First-principles data

r2SCAN+rVV10 run on bare GaAs(001)-c(4×4)α, reaction H2S(g) → SH* + H* (dissociative adsorption; SH goes to the Ga atom and H to the As atom) at the two atoms of one dimer (bare Ga and bare As), dimer located midway along its block, lateral cell area 1.28 nm² finished: R(S-Ga) in the transition-state geometry, new bond = 2.39 angstrom, R(H-As) in the transition-state geometry, new bond = 1.72 angstrom, TS bond length of the S–H bond that is cleaved = 1.83 angstrom, lower bound on ν_imag at the transition state = 789 cm^-1